DFT results

Ba$_2$Ca$_2$BiSbO (I4mm) by r2SCAN+rVV10 => rms thermal displacement of Ba atoms parallel to c at 298 K 0.113 angstrom, rms vibrational amplitude of barium in a direction perpendicular to c at 298 K 0.098 angstrom, rms thermal displacement of Ca atoms parallel to c at 298 K 0.100 angstrom, rms vibrational amplitude of calcium in a direction perpendicular to c at 298 K 0.100 angstrom, rms thermal displacement of Bi atoms parallel to c at 298 K 0.097 angstrom, rms vibrational amplitude of bismuth in a direction perpendicular to c at 298 K 0.093 angstrom
Mg$_2$Co$_3$O$_8$ (P6$_3$mc), at 600 K by r2SCAN+U => median mean free path (MFP) of heat-conducting phonons 30 nm, median group velocity v$_g$ of the heat carriers 4.2 km/s, median τ of heat-carrying phonons 6.2 ps
Cs$_2$TeOF$_4$ (Cmcm) by DFT (r2SCAN) => electron Fröhlich coupling constant 10.3, effective longitudinal optical phonon frequency 28 meV
Cu$_3$Si (tricopper silicide) (Cmmm) by DFT (r2SCAN) => resistivity ρ at 300 K 6.7 μΩ·cm; vs lab value: Cu3Si (phase not stated): resistivity = 53 μΩ cm (film, 293 K)
FePSe (P2$_1$/c), at 300 K by DFT (r2SCAN) => frequency at 50% cumulative lattice thermal conductivity for 100 nm grains 133 cm-1, frequency at 90% cumulative lattice thermal conductivity for 100 nm grains 272 cm-1
ZnMn$_2$F$_6$ (P4$_2$/mnm) by r2SCAN+U and HSE06 => band center of the strongest IR absorption 368 cm-1, integrated molar absorption coefficient of the strongest IR band 910 km/mol, total infrared intensity 2189 km/mol, ω$_{LO}$,max 501 cm-1
AgBiP$_2$S$_6$ (P$\bar{1}$) by r2SCAN+rVV10 => formation energy -0.35 eV/atom
In7AlP8 (F-43m) by DFT (r2SCAN) => temperature derivative of the conduction band minimum energy at 300 K without thermal expansion -0.16 meV/K, fixed-lattice zero-point renormalisation of the conduction band edge -25 meV, electron–phonon renormalisation of the conduction band minimum at 300 K with fixed lattice parameters -61 meV
Mg$_3$NF$_3$ (Pm$\bar{3}$m), n-type carriers by HSE06+SOC => maximum PF/τ at 300 K 2.6 ×10¹⁰ W/(m K² s), maximum PF/τ at 600 K 7.4 ×10¹⁰ W/(m K² s), maximum PF/τ at 900 K 13 ×10¹⁰ W/(m K² s)
Gd11Y5O24 (C2) by DFT (r2SCAN) => net magnetic moment μ 0.17 Bohr magnetons per atom
ZnInGaSe$_2$S$_2$ (C2) by DFT (r2SCAN) (remark: without LO-TO splitting) => highest-frequency Γ mode without LO–TO splitting 336 cm-1
K$_3$VBr$_6$ (R$\bar{3}$c) by r2SCAN+U+rVV10 => upper limit of the phonon spectrum 268 cm-1, zone-center wavenumber ν$_{LO}$ of the highest longitudinal mode 268 cm-1, average phonon frequency ⟨ω⟩ 112 cm-1, Debye characteristic temperature from the first moment of the phonon spectrum 214 K, maximum phonon gap 44 cm-1, zero-point energy 20.7 meV/atom
NaTa3O8 (Ibam), at 300 K by DFT (r2SCAN) => third- to second-order force ratio F$_3$/F$_2$ in percent at classical thermal displacements 12, Γ$_{4ph}$ as a percentage of Γ$_{total}$ for heat-carrying phonons 13, off-diagonal contribution to lattice thermal conductivity in percent 24
AsSeS (P2$_1$), n-type carriers by HSE06+SOC => 300 K Seebeck coefficient when doped to 1e+18 carriers per cubic centimeter -574 μV K⁻¹, 300 K Seebeck coefficient when doped to 1e+19 carriers per cubic centimeter -377 μV K⁻¹, 300 K Seebeck coefficient when doped to 1e+20 carriers per cubic centimeter -192 μV K⁻¹, 300 K Seebeck coefficient when doped to 1e+21 carriers per cubic centimeter -57 μV K⁻¹
YWN$_3$ (Ama2), n-type carriers by r2SCAN+SOC => 300 K Seebeck coefficient when doped to 1e+18 carriers per cubic centimeter -546 μV K⁻¹, 300 K Seebeck coefficient when doped to 1e+19 carriers per cubic centimeter -348 μV K⁻¹, 300 K Seebeck coefficient when doped to 1e+20 carriers per cubic centimeter -158 μV K⁻¹, 300 K Seebeck coefficient when doped to 1e+21 carriers per cubic centimeter -25 μV K⁻¹
SrWN3 (C2/m) by DFT (r2SCAN) => mean Sr on-site force constant 106 N/m, mean W on-site force constant 639 N/m, mean N on-site force constant 275 N/m